formula  system  method  remark  result
bare HfO2(-111) (monoclinic)  reaction AlCl3 → AlCl2* + Cl* (dissociative adsorption), simulation box cross-sectional area: 1.31 nm2  HSE06-D3(BJ)//r2SCAN+rVV10  r2SCAN+rVV10 missed its lab check on barriers; a higher saddle may lie on the way; the saddle covers only a later part of the step; the saddle covers only part of the step  reverse barrier height 0.40 eV
(2×1) Si(100) with Br on every dimer atom, one each  etch step (*Si)2SiBr2 + HBr(g) → (*Si)SiBr3 + *SiH (HBr breaking the Si-Si back bond; once the site has reacted with 1 Br2), periodic surface cell, 1.18 nm² in area  RPBE//r2SCAN+rVV10  r2SCAN+rVV10 missed its lab check on barriers; a higher saddle may lie on the way; a lower path may exist; includes the strain of a crowded layer; one ligand starts as a bridge to another atom; other bonds change too; the saddle covers only a later part of the step; the saddle covers only part of the step  E_a,rev 1.98 eV
alpha-cristobalite SiO2 (101) surface, single silanol coverage 4.9 /nm²  reaction O-Ru(C5H5)* + H2O → O-Ru(OH)* + CpH (co-reactant's ligand exchange; following O-H* + RuCp2 → O-Ru(C5H5)* + CpH; the grafted Ru is bonded to one O and one OH of the surface), slab model with a 1.63 nm² lateral cell  HSE06-D3(BJ)//r2SCAN+rVV10  r2SCAN+rVV10 missed its lab check on barriers; a lower path may exist; a spin crossing wasn't calculated; the product has a lower form  backward barrier from an intermediate 0.49 eV
Si(110) slab with the remaining surface sites capped by H atoms  reaction SnH3* + H* → SnH2* + H2(g) (elimination from an adsorbed fragment; the group's H leaves with the other site's H) at two bonded surface atoms (Ge-SnH3 and Ge-H), simulation box cross-sectional area: 1.25 nm2  RPBE//r2SCAN+rVV10  not checked against measurements; the path's product lies well above the lowest  ΔE‡_rev (adsorbed products → TS) 0.27 eV
Ga dangling bond with two As and one O back-bond near the Al2O3/Ga-terminated GaAs(001) interface  0.8 Å into the GaAs from interface 1, the upper cation-terminated (001) face of GaAs against Al2O3, total charge 0, reaction: among the atoms of Ga-H + HF, a step that breaks Ga-H, Al-O, Al-O, O-Al and F-H and forms Ga-O, O-Al, O-Al, Al-F, Al-F, Al-O, Al-O and H-H  r²SCAN  one path at one site in one model; a more direct path may be much lower; the products have a lower arrangement; not checked against measurements  activation energy of the reverse reaction 1.38 eV
Si dangling bond backed by two Si and one Ge near the SiO2/Si0.75Ge0.25(110) interface, with the Si0.75Ge0.25 strained to Si  0.8 Å into the Si0.75Ge0.25 from interface 2, total charge 0, reaction: Si-H → bare Si + H in a nearby bond  r²SCAN  one path at one site in one model; the climb out of an intermediate well exceeds this barrier; more than one step, with one saddle converged; the products have a lower arrangement; the same calculation in HSE06 missed its lab check  activation energy of the reverse reaction 0.60 eV